Simulation summary

r²SCAN+rVV10 gives SiH2I2(ads) on clean Cu(100) (molecularly adsorbed at 0.99 per nm²) (remark: at best metastable, as a reacted form is lower in r2SCAN+rVV10) a shortest bond from adsorbate I to surface Cu of 2.78 angstrom, a shortest bond from adsorbate Si to surface Cu of 2.26 angstrom, a shortest bond from adsorbate H to surface Cu of 1.64 angstrom, a maximum adsorption-induced I–Si bond length change of 0.202 angstrom and a maximum adsorption-induced Si–H bond length change of 0.200 angstrom.